Computed values

## CuGa2LiS6Si6Zn2 (C2/m)
HSE06 results
calculated minimum direct band gap: 1.25 eV

## AlBiTa6 (P4/mmm)
PBEsol results
calculated density: 14.31 g/cm³
decomposition energy ΔEd (compound minus competing phases): 47 meV per atom
total DOS at the Fermi energy: 0.69 per eV per atom